Compound  Symmetry  Case  Method  Eg (RPBE) [eV]  expt.
BiTe  P-3m1  compare: elements  RPBE  0.00  -
YBeScO4  Pnma  compare: mixture  RPBE  4.40  -
MnNiSn  F-43m  compare: mixture  RPBE  0.00  -
FHOZn  No. 156  compare: structure  RPBE  3.14  FHOZn (Pna21): optical gap = 3.25 eV (298 K, indirect transition assumed in Tauc analysis, UV-Vis Tauc plot)
LaPtSb  No. 186  compare: elements  RPBE  0.00  -
AuCu3-type Pt3Y  -  compare: elements  RPBE  0.00  -
Cd2O7Pt2  No. 227  compare: mixture  RPBE  0.00  -
BaZn2  No. 74  compare: mixture  RPBE  0.00  -
CuNbO3  No. 12  compare: unasked  RPBE  1.05  band gap = 2.0 eV (approximate value)
Pb2LuNbO6  R3  compare: mixture  RPBE  3.10  -
CsORb  No. 216  compare: mixture  RPBE  1.36  -
GeIrTh  No. 62  compare: mixture  RPBE  0.00  -
BePt(CN)2  R3m  compare: mixture  RPBE  0.31  -